reaction 3/2 HfSi(s) + SiH3Cl(g) → 5/4 HfSi2(s) + 1/4 HfCl4(g) + 3/2 H2(g) / rev-vdW-DF2 (remark: this method missed its lab check, putting depositions too far uphill) / electronic energy change of the reaction, ΔE -0.55 eV / free energy of reaction, ΔGr, at 200 °C and a partial pressure of 1 bar for each gas -0.94 eV / free energy of reaction, ΔGr, at 300 °C and a partial pressure of 1 bar for each gas -1.00 eV / free energy of reaction, ΔGr, at 400 °C and a partial pressure of 1 bar for each gas -1.08 eV
aqueous cleavage of the Si-O bond of Si(OSi(OH)3)2F-OSi(OH)3 (a cluster model of SiO2) by OH⁻, 3 extra explicit H2O, [etchant] = 1 M, associative alternative to the lowest pathway found / LC-ωPBE-D3(BJ)/SMD//B3LYP-D4 (remark: this method missed its lab check) / maximum Gibbs energy rise from the reactants or any minimum to a later transition state at 25 °C 54.2 kJ mol⁻¹
interstitial H near the interface of Si3N4 on Si(111), 5.8 Å into the Si from interface 1, bonded to 2 Si at charge +1, bonded to 1 Si at charge -1 / HSE (remark: one site in one model; a metastable level; this method missed its lab check) / thermodynamic charge-state transition energy (+1/0) from the top of the silicon valence band 0.91 eV / EC − Et (+1/0, Si) 0.22 eV / E(+1/0) − EV, with EV of amorphous Si3N4 2.36 eV / Ec − E(+1/0), amorphous Si3N4 2.09 eV / thermodynamic charge-state transition energy (0/-1) from the top of the silicon valence band 0.77 eV / EC − Et (0/-1, Si) 0.36 eV
clean cobalt (0001) surface, ordered monolayer of the carboxylic acid C12H24O3 (R-COOH → RCOO* + ½ H2, R = 11-hydroxyundecyl), molecular coverage 4.76 nm⁻², 1 per periodic cell / rev-vdW-DF2 / number of gauche dihedrals in the tail chains 0 per cell / mean number of adsorbate–substrate bonds 2 per molecule / mean bonding distance between oxygen in the molecule and cobalt in the surface 1.98 angstrom
Si0.5Ge0.5(100)-(2×1):H (one H bonded to each dimer atom), band of the twist of CH2 bonded to C and N (3 modes per cell) at the reacting site after the step Si-H* + Hf(NEtMe)4 → Si-Hf(NEtMe)3* + HNEtMe, in-plane cell area of 1.2 nm² / r²SCAN+rVV10 (remark: one random arrangement of the alloy; the product may have lower forms) / portion of the band attributable to the stated motion 58 %
gaseous GaO2, name: gallium dioxide / binary-encounter-Bethe (BEB) theory on Hartree-Fock orbitals with an ωB97M-V threshold (remark: this method missed its lab check) / total electron ionization (EI) cross-section maximum 5.72 Å²
gas-phase dissociative electron attachment e⁻ + Hf(allyl)(NMe2)3 → Hf(allyl)(NMe2)2 + NMe2⁻ / B2GP-PLYP-D3(BJ)//ωB97X-D3(BJ) (remark: not checked against measurements) / thermodynamic threshold (T = 0 K) 3.18 eV
Cu (Fm-3m), Ni_Cu + B_i defect complex, separated by 4.03 Å, 1 host atom adjacent to both, 6 Cu around B, 108-site supercell / r²SCAN / relaxation volume change ΔV_rel on pairing 0.0 Å3 / largest displacement among the host lattice atoms 0.16 angstrom / Ni Bader charge -0.07 e / nearest Ni–Cu separation 2.44 angstrom / off-center displacement of Ni 0.04 angstrom / B Bader charge -0.25 e